[DFT-PBEsol] FrAg3S2 in P-3m1, #164: V/N = 31.1 Å³/atom
[DFT (LDA)] Ca4Zn3HgAs4 in P1, #1: m_h* (harmonic average over directions) = 0.620 m0
[optB88-vdW] MgInZr8Cu2 in I4/mmm, #139 (remark: doubtful: it includes the strain energy of another functional's geometry): formation energy = -0.15 eV atom⁻¹
[DFT-PBEsol] In3Ga4P7 in R3m, #160: m_h* (harmonic average over directions) = 0.177 m0, polycrystalline shear modulus in the Voigt-Reuss-Hill approximation = 41.31 GPa, polycrystalline Young's modulus (Hill) = 104.7 GPa, c11 = 134.6 GPa, c12 = 45.66 GPa
[WC] Ba3GeS2O3 in R3m, #160 (remark: doubtful: it includes the strain energy of another functional's geometry): formation energy = -2.09 eV atom⁻¹
[PET-OMat-S (machine-learned potential)] YFe2Ga2C in P4/mmm, #123, biaxial ε_∥ = +3%, (001) plane: V/N = 14.2 Å³/atom
[rVV10] Ti2Nb2SeS in Imma, #74: V/N = 18.5 Å³/atom
[DFT-r2SCAN] TaNb3S8 in R3m (remark: doubtful: it includes the strain energy of another functional's geometry): formation energy = -1.22 eV atom⁻¹